Simulation summary

According to r²SCAN+D3(BJ), the (112̄0) surface of AsN₂SZr₄ in P6̄m2, no. 187 (8.4 Å thick film) has a DOS near EF (about ±0.2 eV) of 0.465 states/eV per atom.

According to DFT (PBEsol), the (100) surface of ScSnY in P4/nmm, no. 129 (10.9 Å thick film) has a DOS near EF (about ±0.2 eV) of 1.333 states/eV per atom.

At the HSE06 hybrid DFT level, the (110) surface of MgRhSb in F4̄3m, no. 216 (10.9 Å thick film) shows a DOS near EF (about ±0.2 eV) of 0.556 states/eV per atom.

According to r²SCAN+D3(BJ)-ATM, the (010) surface of Ge₂ScY in Pmc2₁, no. 26 (5.6 Å thick film) has a DOS near EF (about ±0.2 eV) of 0.909 states/eV per atom.